1. tantalum carbide (P6<sub>3</sub>mc, No. 186), neutral Ta self-interstitial, 32-atom cell, Ta-rich: PBEsol defect formation energy 2.76 eV
2. ordered W<sub>0.5</sub>Mo<sub>0.5</sub>Te<sub>2</sub> (P2<sub>1</sub>/m, No. 11), neutral Te vacancy defect (site 4 of 4), 24-atom cell, from the pure elements: r2SCAN+D3(BJ) (remark: doubtful: it includes the strain energy of another functional's geometry) defect formation energy 2.05 eV
3. clausthalite (lead selenide), neutral Pb on the Se site, 32-atom cell, Pb-rich: PBE (remark: doubtful) defect formation energy 1.38 eV
4. B2 HgMn, neutral Mn on the Hg site, 32-atom cell, Hg-rich: revTPSS (remark: doubtful: it includes the strain energy of another functional's geometry) defect formation energy 0.60 eV
5. NbTaPdS<sub>6</sub>, neutral S vacancy defect (site 5 of 6) in a sheet, 27-atom cell, from the pure elements: PBE defect formation energy 1.39 eV
6. ordered Si<sub>0.5</sub>Ge<sub>0.375</sub>Sn<sub>0.125</sub> (Pmm2, No. 25), neutral Ge vacancy defect (next to 2 Ge and 2 Sn), 32-atom cell, from the pure elements: LDA (remark: doubtful) defect formation energy 1.60 eV
7. ordered Ga<sub>0.5</sub>Al<sub>1.5</sub>O<sub>3</sub> (R3, No. 146), neutral Al vacancy defect (site 1 of 3), 40-atom cell, from the pure elements: MACE-MPA-0 (machine-learned potential) defect formation energy 11.93 eV
8. LiNa<sub>2</sub>F<sub>3</sub> (P-3m1, No. 164), neutral Na vacancy defect, 24-atom cell, from the pure elements: PBE defect formation energy 5.87 eV
9. Sn<sub>4</sub>As<sub>3</sub> (R-3m, No. 166), neutral As vacancy defect (site 1 of 2), 28-atom cell, Sn-rich: r2SCAN defect formation energy 1.29 eV
10. NaNCO (R3m, No. 160), neutral Na vacancy defect, 52-atom cell, from the pure elements: PBE defect formation energy 4.56 eV
11. orthorhombic dinickel silicide, neutral Si on the Ni site (site 1 of 2), 24-atom cell, Ni-rich: PBEsol defect formation energy 3.32 eV
12. open-framework silicon (Si24), neutral Si vacancy (site 2 of 3), 36-atom cell, from the pure elements: EDIP (force field) defect formation energy 3.16 eV
13. RhCo (R-3m), neutral Co-on-Rh antisite, 32-atom cell, Rh-rich: SevenNet-0 (machine-learned potential) defect formation energy -0.33 eV
14. Pt4S3Se5 (P3m1), neutral Se vacancy (site 2 of 5), 36-atom cell, from the pure elements: SevenNet-0 (machine-learned potential) (remark: doubtful: it includes the strain energy of another functional's geometry) defect formation energy 0.31 eV
15. Ga4Se3S (P3m1), neutral Ga vacancy (site 3 of 4), 32-atom cell, from the pure elements: SevenNet-0+D3(BJ) (machine-learned potential) defect formation energy 2.07 eV
16. Mg3ZnSi4N8 (P1), neutral N interstitial, 32-atom cell, from the pure elements: r2SCAN+D3(BJ)-ATM (remark: doubtful: it includes the strain energy of another functional's geometry) defect formation energy 4.41 eV
17. Ag<sub>3</sub>Ir<sub>3</sub>Mo<sub>2</sub>W<sub>4</sub> (Pm, No. 6), neutral Mo vacancy defect (next to 4 Ag, 4 Ir, 1 Mo and 3 W), 24-atom cell, from the pure elements: PBEsol defect formation energy 1.95 eV
18. lanthanum yttrium oxide (Cm, No. 8), neutral La vacancy defect, under +4.5% of biaxial strain in the (10-10) plane, 30-atom cell, from the pure elements: revTPSS (remark: doubtful: it includes the strain energy of another functional's geometry) defect formation energy 11.95 eV
19. NiTiSi<sub>4</sub> (R-3m, No. 166), neutral Ti on the Si site (7-fold site), 24-atom cell, from the pure elements: PBEsol defect formation energy 1.74 eV
20. Li2PNO2 (Cmc21), neutral N interstitial, 48-atom cell, from the pure elements: r2SCAN+D3(BJ)-ATM (remark: doubtful: it includes the strain energy of another functional's geometry) defect formation energy 4.30 eV
21. SnSi4C5 (R3m), neutral Si vacancy (site 4 of 4), 40-atom cell, from the pure elements: PET-OMat-S (machine-learned potential) defect formation energy 6.52 eV
22. CaRh2 (Fd-3m), neutral O interstitial, 24-atom cell, Ca-rich: MS2 (remark: doubtful: it includes the strain energy of another functional's geometry) defect formation energy -1.59 eV
23. Ti<sub>3</sub>TaSi<sub>4</sub> (Pmmm, No. 47), neutral Ti vacancy defect (site 3 of 3), 32-atom cell, from the pure elements: PBEsol defect formation energy 2.09 eV
24. γ-tin nitride, neutral N vacancy defect, 28-atom cell, Sn-rich: SevenNet-0 (machine-learned potential) defect formation energy 1.29 eV